{"compound": "BiCa2O4", "space_group": "Pbam", "method": "r²SCAN", "cell volume per atom [Å3/atom]": 14.3}
{"compound": "TiCaTeO6", "space_group": "P312", "system": "temperature: 300", "method": "Boltzmann equation in PET-MAD, on a structure that the potential relaxed and DFT didn't", "average lattice thermal conductivity at 300 K from the Boltzmann transport equation with a machine-learned potential [W/(m K)]": 7.86, "lattice thermal conductivity along the most conductive direction at 300 K from the Boltzmann transport equation with a machine-learned potential [W/(m K)]": 9.33, "smallest principal value of the MLIP-based BTE lattice thermal conductivity tensor at 300 K [W/(m K)]": 4.91, "MLIP-based Boltzmann-transport lattice thermal conductivity anisotropy (highest/lowest direction) at 300 K": 1.90, "direction-averaged LTC in the isotopically pure limit at 300 K (MLP-based phonon BTE) [W/(m K)]": 8.00, "mean frequency-normalised phonon linewidth at 300 K from MLIP-based Boltzmann transport [%]": 1.46}
{"compound": "TiSrN2", "space_group": "P4/nmm", "method": "full matrix elements in PBEsol, on HSE06's bands", "μe from full e–ph matrix elements [cm2/V·s]": 180}
{"compound": "Ba2CaGe2N2", "space_group": "P21/m", "method": "isotropic Eliashberg theory in r²SCAN", "superconducting transition temperature from isotropic Eliashberg theory [K]": 0.0}
{"compound": "La4P2Br3", "space_group": "P-3m1", "method": "linear response in r²SCAN", "electron-phonon coupling constant λ": 0.39}
{"compound": "ordered InAs0.75P0.25", "space_group": "P-43m", "system": "(100) surface plane", "method": "r²SCAN+rVV10", "E_surf [J m-2]": 0.91}
{"compound": "MoZrSi", "space_group": "Pnma", "system": "(210) surface plane", "method": "r²SCAN", "work function [eV]": 4.32}
{"compound": "GaInTe", "space_group": "P3m1", "system": "(10-10) surface plane", "method": "r²SCAN", "E_surf [J m-2]": 0.28}
{"compound": "SrSe3", "space_group": "Pc", "method": "r²SCAN+rVV10", "calculated density [g/cm^3]": 4.77, "energy above the lowest-energy combination of other phases [meV per atom]": 45, "atomization energy per atom [eV per atom]": 3.66}
{"compound": "BaNiAl4", "space_group": "Pmma", "method": "time-dependent r²SCAN", "energy of the dominant peak in the electron energy-loss spectrum from time-dependent DFT [eV]": 13.0}
{"compound": "CsNa2Be6B5O15", "space_group": "C2", "method": "r²SCAN", "enthalpy of formation [eV per atom]": -2.71}
{"compound": "SnAsSe3", "space_group": "R3m", "method": "r²SCAN+rVV10", "cell volume per atom [Å3/atom]": 24.4}
{"compound": "Sn2LaCa", "space_group": "Amm2", "system": "(100) surface plane", "method": "r²SCAN", "E_surf [J m-2]": 0.72}
{"compound": "purple plague (AuAl2)", "space_group": "Fm-3m", "system": "(100) surface", "method": "r²SCAN", "work function [eV]": 4.53}
{"compound": "In2Te2S", "space_group": "R3m", "system": "temperature: 600, bands: hse06, carriers: holes, doping: 19", "method": "perturbation theory (r²SCAN)", "ε∞ (AMSET input)": 8.9}
{"compound": "NbBiBa2O6", "space_group": "C2/m", "system": "(11-2) surface plane", "method": "r²SCAN+rVV10", "E_surf [J m-2]": 0.66}